First-principles data

Crystal; Symmetry; System; Theory; Result
ScSn3C3N; Pm; on the lattice of GaSn3C3N; DFT-LDA; computed band gap E_g 1.53 eV
h-BN; P63/mmc; +4.5% shear strain between [1-100] and [0001]; DFT-LDA; "energy relative to the unstrained structure 0.336 meV per atom; τ 0.267 GPa"
RbICl2 (rubidium dichloroiodide); No. 194; -; GGA-PBEsol; ε_s 5.4
ordered K0.5Cs0.5AlSi; No. 99; -; r²SCAN; computed band gap E_g 0.00 eV